First-principles data

PbSnSe2 (space group P4/nmm), (001) surface, 12.1 Å film by r2SCAN => IP 3.87 eV
chalcopyrite GaAlAs₂, (110)-oriented surface, t_film = 14.0 Å by r2SCAN => IP 5.39 eV
PbSn₂Te₃ (space group Immm), (010)-oriented surface, t_film = 6.3 Å by SCAN => IP 4.17 eV
In2Ga2SSe3 (space group Pm), sheet, 2 layers by HSE06+D3 (remark: doubtful) => IP 6.29 eV
Al₂Si₂O₇ (space group P2₁/c), (010)-oriented surface, t_film = 14.0 Å by N12-SX => IP 9.04 eV
InAl3AsSb3 (space group Cm), (010) surface, 6.5 Å film by optPBE-vdW => IP 5.14 eV
BaMnWO₆ (space group P312), (112̄0)-oriented surface, t_film = 5.1 Å by LDA+U => IP 6.61 eV
Ge₃C₂ (space group Imm2), (110)-oriented surface, t_film = 11.4 Å by r2SCAN+SOC => IP 4.77 eV
Pd2SeS3 (space group Pc), sheet, 2 layers by r2SCAN+rVV10 => IP 5.20 eV
Pb₂Sn₂SSe₃ (space group P4mm), (110)-oriented surface, t_film = 6.0 Å by PBEsol => IP 4.15 eV
Cs2PdH4 (space group P42/mnm), (100) surface, 15.3 Å film by r2SCAN => IP 4.22 eV
AcOBr (actinium oxybromide) (space group P4/nmm), (101)-oriented surface, t_film = 11.1 Å by TASK => IP 4.29 eV
AlBN₂ (space group R3m), (112̄0)-oriented surface, t_film = 5.7 Å by r2SCAN => IP 5.50 eV
hexagonal perovskite rubidium cobalt trichloride, (112̄0)-oriented surface, t_film = 13.8 Å by HISS (remark: doubtful: this k-mesh is coarse for a metal) => IP 7.85 eV
corundum-type indium(III) sulfide, (112̄0)-oriented surface, t_film = 13.1 Å by HSE06 => IP 6.87 eV
TlCdInBr6 (space group P312), (11-20) surface, 7.0 Å film by HISS => IP 8.23 eV
InAlSe2 (space group C2/c), (001) surface, 9.8 Å film by r2SCAN+rVV10 => IP 5.03 eV
Cd₂Zn₃S₅ (space group C2), (100)-oriented surface, t_film = 17.6 Å by vdW-DF3-opt2 => IP 5.84 eV
CuGeO₃ (copper germanate), two-dimensional structure by N12-SX => IP 8.07 eV
MgZn₂O₃ (space group Pmn2₁), (100)-oriented surface, t_film = 9.7 Å by r2SCAN => IP 5.77 eV
MgCu2SiSSe3 (space group Cm), (010) surface, 11.9 Å film by r2SCAN => IP 5.62 eV
LiAgC2 (space group P-6m2), (11-20) surface, 3.8 Å film by HISS => IP 7.40 eV
KGaH₂ (space group Cmcm), (001)-oriented surface, t_film = 4.5 Å by HSE06 => IP 3.46 eV
GeSi₃ (space group Pmmn), (001)-oriented surface, H-passivated thin film, t = 10.9 Å by HSE12 => IP 5.42 eV